Simulation summary

Ti<sub>2</sub>TaNbRu<sub>4</sub> (space group P4/mmm, no. 123), (001) plane strained biaxially by +0.8% | PBEsol (remark: doubtful) | energy relative to the unstrained cell 1.607 meV/atom
NiAl<sub>2</sub> (space group P-3m1, no. 164), uniaxially strained by -0.8% along [0001] | PET-MAD-S 1.6 (machine-learned potential) | energy relative to the unstrained cell 0.717 meV/atom | uniaxial stress, positive in tension -2.180 GPa
InGaO3 (space group R-3), +2.4% biaxial strain in the (0001) plane, other dimensions held | GLLB-SC | theoretical band gap 3.17 eV; vs observed: unstrained InGaO3 (β-Ga2O3 type, C2/m): band gap 3.3 eV (approximate)
IrCuAl<sub>2</sub> (space group P4/mmm, no. 123), under 8 GPa | PBEsol | change in volume -3.950 %
Mo<sub>3</sub>SnS<sub>8</sub> (space group Imm2, no. 44) | r2SCAN+D3(BJ)-ATM | theoretical band gap 0.00 eV
K<sub>2</sub>ScTa<sub>2</sub>O<sub>8</sub> (space group P4/mmm, no. 123) | MACE-MPA-0 (machine-learned potential) | lowest optical phonon at the zone centre (negative if imaginary) -294.0 cm⁻¹
Cs<sub>2</sub>ZnBr<sub>4</sub> (space group Pnma, no. 62), uniaxially strained by +0.5% along [010] | HSE06@PBE | theoretical band gap 5.08 eV
Ga4TeSeS2 (space group Ama2) | MACE-MPA-0 (machine-learned potential) | highest zone-centre vibration of the computed cell 322.2 cm⁻¹ | energy relative to the Fmm2 order 14.19 meV/atom